potassium tin telluride (K3SnTe3) [P21/c] was studied in HSE06, where its theoretical electronic band gap equals 2.02 eV. Within HSE06, rubidium sodium manganese oxide (Rb3NaMn2O8) [P-3m1] is found to have a theoretical electronic band gap of 1.84 eV. strontium platinum sulfide (SrPt2S4) [P21/m] was studied in HSE06, where its theoretical electronic band gap equals 2.02 eV. cesium potassium thallium fluoride (Cs2K3TlF6) [C2/m] was studied in HSE06, where its theoretical electronic band gap equals 5.37 eV.